formula & case & method & remark & result \\
\hline
OSG network (SiCOH) of composition Si$_{27}$C$_{18}$O$_{45}$H$_{54}$ with 1.5 silicon atoms per CH3 group & reaction Si-O + HCl → Si-Cl + H-O of one molecule with one Si-O bond, at one 1.63 Å bond picked for a low transition state, with the attacked Si bonded to 3 O and 1 C, and the leaving O to 2 Si at an angle of 140° to the bond, in the product & r2SCAN+rVV10 & the glass is a bond-switching model & partial charge of the attacked silicon from Bader analysis 3.07 e; Bader charge on the leaving O atom -1.46 e; partial charge (Bader) on the molecule's Cl -0.77 e; QTAIM charge of the transferred H atom 0.64 e \\
a-SiCN:H with 39 at.% H (modeled as Si$_{36}$N$_{22}$C$_{28}$H$_{54}$) & reaction Si-N + CH3OH → Si-OCH3 + H-N of one molecule with one Si-N bond, at one 1.79 Å bond picked for a low product, with the attacked Si bonded to 4 N, and the leaving N to 3 Si at angles of 112° and 127° to the bond, in the product & r2SCAN+rVV10 & the glass is a bond-switching model & partial charge of the attacked silicon from Bader analysis 3.15 e; Bader charge on the leaving N atom -2.05 e; partial charge (Bader) on the molecule's O -1.41 e; QTAIM charge of the transferred H atom 0.47 e \\